Simulation summary

Crystal & Symmetry & Case & Functional & Remark & Result \\
\hline
Ti$_2$TaAu$_2$B$_4$ & P2$_1$/m & - & DFT (r2SCAN) & - & bulk modulus B$_0$ 206 GPa \\
Sr$_2$(AsO$_4$)Cl & Cmce & - & hybrid DFT (HSE06) & - & calculated minimum vertical gap between the valence and conduction bands 6.11 eV \\
LuAlTeS2 & R-3m & - & HSE06+D3 & - & average volume per atom 25.5 Å3/atom \\
AlVO3 & R-3 & - & hybrid DFT (HSE06) & - & E$_{form}$ -2.94 eV atom⁻¹ \\
YMgO(311) & Cmce & - & DFT (r2SCAN) & - & specific surface energy 0.81 J m⁻² \\
monoclinic NaYP₂S₆ & P2₁ & nonmagnetic calculation & r²SCAN+rVV10 & - & E$_{form}$ -1.10 eV atom⁻¹ \\
TaW$_2$Al & P4/nmm & - & DFT (r2SCAN) & - & net magnetic moment μ 0.00 μ_B/atom \\
WCoSi & Ama2 & - & DFT (r2SCAN) & the magnetic order is undecided & maximum on-site magnetic moment 0.21 μB; magnetization 0.05 T; magnitude of the spin polarisation P at the Fermi energy 1 %; energy by which FM order is favored over the best competing order -0.1 meV per magnetic atom \\
Y$_7$Co$_6$Al$_5$(001) & Pmn2$_1$ & - & DFT (r2SCAN) & - & specific surface energy 1.32 J m⁻² \\
LaAuO$_2$ & R$\bar{3}$m & - & hybrid DFT (HSE06) & - & HSE06 Fermi surface complexity factor for electrons 4.1; HSE06 electron effective mass along the lightest direction 0.34 m_e; HSE06 electron effective mass along the heaviest direction 0.89 m_e; minimum same-k energy spacing from the lowest conduction band to the next near the conduction band minimum in HSE06 2.34 eV; assured N$_v$*K* for electrons (HSE06) 4.1; assured conduction-band density of states effective mass at the HSE06 level 1.10 m_e \\
Li2MgPd2 & R-3m & (11-20) surface & RPA, on RPBE's structures & - & RPA adsorption energy of H -0.54 eV; ΔE$_{ads}$ of CO at the RPA level -0.90 eV; RPA relative adsorption energy E$_{ad}$(H) − E$_{ad}$(CO) 0.37 eV \\
aluminium monotelluride & P6$_3$/mmc & - & DFT (r2SCAN) & - & volumetric mass density 3.92 g/cm³; energy relative to competing phases -3 meV atom⁻¹; crystal binding energy relative to isolated atoms 3.40 eV atom⁻¹ \\
Na$_6$TaSbS$_8$ & P$\bar{4}$ & - & r²SCAN+rVV10 & - & average surface energy γ$_{avg}$ of the Wulff particle 0.36 J m⁻²; dominant facet family's share of the equilibrium crystal shape (ECS) area 63 %; ECS flatness 1.08; degree of elongation of the equilibrium particle shape 1; sphericity of the equilibrium crystal shape 0.93; formation energy at a particle size of 5 nm -1.071 eV atom⁻¹ \\
ThMg$_{35}$B$_{72}$ & Amm2 & - & DFT (r2SCAN) & - & average volume per atom 9.8 Å3/atom \\
cobalt arsenide sulfide & P2$_1$3 & neutral point defect v$_{S}$, S-rich conditions & DFT (r2SCAN) & - & E$_{form}$ 3.48 eV \\
Ta$_2$Sb & P4/nmm & - & r²SCAN+rVV10 & - & shear elastic modulus 45 GPa; Young's modulus (Y) 111 GPa \\
SrMnHf2S6 & C2/m & - & DFT (r2SCAN) & - & E$_{form}$ -1.81 eV atom⁻¹ \\
Zr$_6$Ta$_5$C$_{10}$O$_2$ & P$\bar{3}$m1 & - & DFT (r2SCAN) & - & E$_{form}$ -1.22 eV atom⁻¹ \\
Be$_2$GeTe$_4$ & P$\bar{4}$2c & - & r²SCAN+rVV10 & - & volumetric mass density 5.39 g/cm³; energy relative to competing phases 43 meV atom⁻¹; crystal binding energy relative to isolated atoms 3.36 eV atom⁻¹; electronic density of states at the Fermi level N(E$_F$) 0.07 per eV per atom \\
Ga4As3P & P-43m & - & DFT (r2SCAN) & - & E$_{form}$ -0.46 eV atom⁻¹ \\
Tl2Mg2S3 & R-3m & - & DFT-PBEsol & - & bulk modulus B$_0$ 29 GPa \\
LiAg3Mg4Zn4Al4O16 & C2/m & - & DFT (r2SCAN) & - & average volume per atom 10.3 Å3/atom \\
CsHf$_8$N$_{10}$ & P2$_1$/m & - & hybrid DFT (HSE06) & - & calculated band gap E$_g$ 0.00 eV \\
Mo$_3$Fe$_3$GeP$_2$ & P$\bar{6}$2m & - & DFT (r2SCAN) & - & volumetric mass density 8.52 g/cm³; crystal binding energy relative to isolated atoms 4.88 eV atom⁻¹; electronic density of states at the Fermi level N(E$_F$) 0.618 per eV per atom \\
RbVF$_4$ & P$\bar{6}$2m & - & r²SCAN+U, with faces that a learned potential relaxed and DFT didn't & - & formation energy of a 5 nm nanoparticle from MLIP-relaxed slabs (no DFT relaxation) -3.143 eV atom⁻¹ \\
OsSi$_2$P$_4$ & Cc & - & DFT (r2SCAN) & - & average volume per atom 16.4 Å3/atom \\
Ba$_2$RhH$_2$ & I4/mmm & - & r²SCAN+rVV10 & - & bulk modulus B$_0$ 21 GPa \\
Zn2SnS4 & I-4 & Li on Zn's site & the study of a defect (r²SCAN, against HSE06's band edges, with one trapped carrier's self-interaction removed) & - & formation energy of the defect with the Fermi level at mid-gap, under growth conditions that favour it 0.43 eV \\
W$_2$Pt$_5$Cu$_2$ & I4/mmm & - & DFT (r2SCAN) & - & volumetric mass density 18.73 g/cm³; energy relative to competing phases 98 meV atom⁻¹; crystal binding energy relative to isolated atoms 5.98 eV atom⁻¹; electronic density of states at the Fermi level N(E$_F$) 0.69 per eV per atom \\
tungsten sulfide selenide & Pnnm & - & DFT (r2SCAN) & - & E$_{form}$ -0.76 eV atom⁻¹ \\
KCaAgSnO$_4$ & P2$_1$/c & - & r²SCAN+rVV10 & - & average volume per atom 14.8 Å3/atom \\
CsLuSc2Zr2N6 & P-3m1 & - & DFT (r2SCAN) & - & average volume per atom 13.8 Å3/atom \\